DFT results

Within r2SCAN, the fluorine-silicon pair (F(i)–Si(C)) in 4H-silicon carbide (in its lowest form at each charge) (remark: not checked against measurements) is found to have a relaxation volume in charge state -1 with the Fermi level at the valence band maximum of 24.2 Å3, a V_rel (q = -1, E_F = CBM) of 23.8 Å3, a linear strain dependence of the formation energy under in-plane biaxial tension on (001), defect charge -1, Fermi level pinned at the valence band edge of -570 meV/%, a lowest slope of formation energy vs. tensile strain among defect orientations, uniaxial stress along [100], charge -1, Fermi level at the valence band maximum of -235 meV/% and a maximum strain derivative of the defect formation energy over orientations, uniaxial tension along [100], charge state -1, Fermi level at the VBM of -214 meV/%. Within HSE06, the hydrogen-yttrium pair (H(i)–Y(Hf)) in o-hafnia (space group Pca2_1, #29) (in its lowest form at each charge) (remark: not checked against measurements) is found to have a relaxation volume in charge state +1 with the Fermi level at the valence band maximum of 8.8 Å3 and a V_rel (q = +1, E_F = CBM) of 10.2 Å3.